First-principles data

reactant complex of the gas-phase protolysis MoO2Br2 + (CH3)2NNH2 → MoO2(CH3N(CH3)NH)Br + HBr, in the singlet electronic state by PBE0-D3(BJ)//ωB97X-D3(BJ) (remark: not checked against measurements) → enthalpy at 298 K with respect to the infinitely separated reactants -80.9 kJ/mol